Computed values

We ran B2GP-PLYP-D3(BJ)//ωB97X-D3(BJ) on gaseous AsH2(SiH3) (name: (silyl)arsine) (remark: not checked against measurements) and found that its vertical ionization energy is 9.68 eV and its adiabatic ionization energy is 8.81 eV.
When MeNH2 adsorbed on hydroxylated α-Al2O3(0001), with 15.3 bridging OH per nm² (coverage 0.73 per nm², intact) is calculated with RPA@PBEsol//r²SCAN+rVV10 (remark: not checked against measurements), the adsorption energy (negative if bound) is -0.41 eV.